formula; case; functional; remark; core-level Ga 2p binding-energy shift (relative to its element's mean in the defect-free film) [eV]
a-InGaZnO4 obtained at a quenching rate of 270 K ps⁻¹; "Ga atom (neighbours O at 1.88, 1.88, 1.93, 1.99 and 2.02 Å; nearest metal Ga at 2.86 Å), sample 4, generated by quenching, no defect introduced"; HSE06 ΔSCF on r2SCAN geometries; "not checked against measurements; a learned potential made the glass"; 0.25